DFT results

[r²SCAN] rhombohedral MgIrZn2O6 [R3]: lattice constant a = 5.160 Å, lattice constant c = 13.56 Å